Calculated properties

We ran DFT (PBEsol) on GB diffusion of Hf in the Σ5 (210)[001] symmetric tilt GB of fcc Ir (remark: the same calculation in r2SCAN missed its lab check) and found that its diffusion barrier of the Hf_IrV_Ir pair along [001] is 2.67 eV, its diffusion barrier of the Hf_IrV_Ir pair along [1-20] is 3.25 eV and its energy barrier for Hf interstitial or interstitialcy migration along [001] is 2.61 eV.